Simulation summary

Within r²SCAN, a neutral vacant O site (VO) in Nb₂(PO₄)₃ (space group C2/c, No. 15) (8f (0.07, 0.43, 0.92), under oxygen-rich growth conditions) is found to have a formation energy of 4.5 eV.
A neutral vacant Y site (VY) in YPt₄In₄ (space group P6₃/mmc, No. 194) (yttrium-rich environment) was studied in r²SCAN, where its formation energy equals 4.9 eV.
A neutral vacant B site (VB) in LaB₆ (lanthanum hexaboride) (space group Pm3̄m, No. 221) (boron-rich environment) was studied in r²SCAN, where its formation energy equals 3.4 eV.
Within r²SCAN, a neutral vacant Ga site (Va_Ga) in GaVO₄ (gallium vanadate) (space group C2/m, No. 12) (gallium-rich environment) is found to have a formation energy of 8.2 eV.